Computed values

| compound | space group | case | method | remark | result |
|---|---|---|---|---|---|
| ZrCa2O4 | #55 | Zr-on-Ca antisite defect | HSE | further charges may be stable | (2+/+) thermodynamic transition level above the valence band edge 4.80 eV; (2+/+) thermodynamic transition level below the conduction band edge 0.66 eV; (+/0) thermodynamic transition level above the valence band edge 5.13 eV; donor ionization energy (+/0) 0.34 eV |
| AlCdSbTe | #160 | C on the Sb site | r2SCAN+rVV10 with HSE06 band edges | - | acceptor ionization energy (0/-) 0.05 eV; (0/-) thermodynamic transition level below the conduction band edge 1.73 eV |
| wurtzite GaN | P63mc | As on N's site next to S on N's site | r²SCAN | - | (2+/+) thermodynamic transition level above the valence band edge -0.20 eV |
| HgBeTe2 | I-42d | interstitial Be | HSE | further charges may be stable | (2+/0) thermodynamic transition level above the valence band edge 0.86 eV; (2+/0) thermodynamic transition level below the conduction band edge 1.05 eV |
| scheelite WCaO4 | - | Li on the Ca site | r2SCAN with HSE06 band edges | further charges may be stable | acceptor ionization energy (0/-) 0.91 eV; (0/-) thermodynamic transition level below the conduction band edge 4.77 eV |
| Ca3Al2Si3O12 | Ia-3d | Li on Ca's site | r2SCAN with HSE06 band edges | further charges may be stable | acceptor ionization energy (0/-) 1.76 eV; (0/-) thermodynamic transition level below the conduction band edge 5.31 eV |
| MoLa2O6 | #142 | Pm on the La site | r2SCAN with HSE06 band edges | further charges may be stable; 4f levels left out | (2+/0) thermodynamic transition level above the valence band edge 0.64 eV; (2+/0) thermodynamic transition level below the conduction band edge 3.36 eV |
| ZnBeGe2As4 | #121 | Be vacancy | r2SCAN with HSE06 band edges | further charges may be stable | acceptor ionization energy (0/-) 0.15 eV; (0/-) thermodynamic transition level below the conduction band edge 0.31 eV |
| NdKS2 | #166 | H in an interstitial position | HSE | 4f levels left out | (+/-) thermodynamic transition level above the valence band edge 2.13 eV; (+/-) thermodynamic transition level below the conduction band edge 1.00 eV |
| MgTe2O5 | Pbcn | O vacancy, site 8d at 0.19 0.21 0.18 | DD-RSH-CAM | further charges may be stable | (2+/0) thermodynamic transition level above the valence band edge 1.75 eV; (2+/0) thermodynamic transition level below the conduction band edge 2.50 eV |
| chalcopyrite SnCdAs2 | #122 | In on the Cd site | r2SCAN+rVV10 with HSE06 band edges | further charges may be stable | (+/0) thermodynamic transition level above the valence band edge 0.27 eV; donor ionization energy (+/0) 0.00 eV |
| In7AlP8 | F-43m | Sn on In's site, site 4a at 0 0 0 | HSE | - | (+/0) thermodynamic transition level above the valence band edge 1.69 eV; donor ionization energy (+/0) 0.01 eV |
| AlInN2 | #33 | Mg on the Al site | HSE | further charges may be stable | acceptor ionization energy (0/-) 0.60 eV; (0/-) thermodynamic transition level below the conduction band edge 2.18 eV |
| Sr6Al7O16F | I-42d | O on F's site | HSE | further charges may be stable | acceptor ionization energy (0/-) 3.27 eV; (0/-) thermodynamic transition level below the conduction band edge 1.99 eV |
| α-Al2O3 | #167 | Cl on the O site paired with H in an interstitial position | r²SCAN | at or just beyond a band edge in HSE06 | (0/2-) thermodynamic transition level above the valence band edge 7.52 eV |
| chalcopyrite Ga2AsP | #122 | O on the P site | DD-RSH-CAM | - | (+/0) thermodynamic transition level above the valence band edge 1.17 eV; donor ionization energy (+/0) 0.96 eV; acceptor ionization energy (0/-) 1.57 eV; (0/-) thermodynamic transition level below the conduction band edge 0.56 eV |